Simulation summary

When RbNi6In4 (P-3m1) is calculated with r2SCAN+rVV10, the heat of formation is -0.1 eV atom⁻¹.
We ran r2SCAN+D4 on Bi2SeS2 (#62) and found that its heat of formation is -0.4 eV atom⁻¹.
When orthorhombic scandium tungstate is calculated with r2SCAN+rVV10, the heat of formation is -2.8 eV atom⁻¹. Experimentally, it has a formation enthalpy of -2.839 eV/atom.
We ran DFT-r2SCAN on ScPa2KP4 (#166) and found that its heat of formation is -1.3 eV atom⁻¹.
We ran DFT-r2SCAN on RhRe (#51) and found that its heat of formation is -0.2 eV atom⁻¹.
When Cs3LaThSnS6 (P6322) is calculated with r2SCAN+rVV10, the heat of formation is -1.8 eV atom⁻¹.
When PaAg2CsTe2S2 (#12) is calculated with DFT-r2SCAN, the heat of formation is -1.1 eV atom⁻¹.
When Tutton salt K2Zn(SeO4)2·6H2O is calculated with DFT-HSE06, the heat of formation is -1.1 eV atom⁻¹.
We ran DFT-HSE06 on Zn3Te2Se (#119) and found that its heat of formation is -0.7 eV atom⁻¹.
We ran DFT-r2SCAN on Ni4AgO8 (#87) and found that its heat of formation is -0.9 eV atom⁻¹.
We ran r2SCAN+rVV10 on ordered CsGa0.5Al0.5Te2 (#5) and found that its heat of formation is -0.9 eV atom⁻¹.
We ran r2SCAN+U on W4Mg3O16 (#1) and found that its heat of formation is -2.3 eV atom⁻¹.